DFT results

crystal & case & theory & remark & barrier to reach the tetragonal phase [meV per formula unit] \\
\hline
polar orthorhombic (Pca21) Hf0.5Zr0.5O2 with Gd on 12.5% of the cation sites and compensating vacancies on 3.12% of the O sites & (111) film at -2% biaxial strain, one quasi-random Hf14Zr14Gd4O62 cell, uniform polarization reversal through the tetragonal structure & HSE06 on r2SCAN+rVV10 geometries & not checked against measurements; the tetragonal structure is distorted; the reversed state isn't stable & 32.5 \\
Ca-doped polar orthorhombic ZrO$_2$ (Pca2₁) with Ca on 6.25% of cation sites and charge-compensating vacancies on 3.12% of O sites & (001) film at +2% biaxial strain, one quasi-random Zr30Ca2O62 cell, uniform polarization reversal through the tetragonal structure & HSE06 on r2SCAN+rVV10 geometries & not checked against measurements; the polar phase is strongly distorted; the tetragonal structure is distorted; the reversed state isn't stable & 4.2 \\
Hf$_{0.5}$Zr$_{0.5}$O$_2$ (polar orthorhombic, No. 29) doped with Al on 6.25% of cation sites and Cl on 3.12% of anion sites & stress-free, one quasi-random Hf15Zr15Al2O62Cl2 cell, uniform polarization reversal through the tetragonal structure & HSE06 on r2SCAN+rVV10 geometries & not checked against measurements; the tetragonal structure is distorted; the reversed state isn't stable & 25.2 \\
Pr-doped polar orthorhombic Hf$_{0.5}$Zr$_{0.5}$O$_2$ (Pca2₁) with Pr on 18.8% of cation sites and charge-compensating vacancies on 4.69% of O sites & stress-free, one quasi-random Hf13Zr13Pr6O61 cell, uniform polarization reversal through the tetragonal structure & r2SCAN+rVV10 & not checked against measurements; the polar phase is strongly distorted; the tetragonal structure is distorted; the reversed state isn't stable & 6.7 \\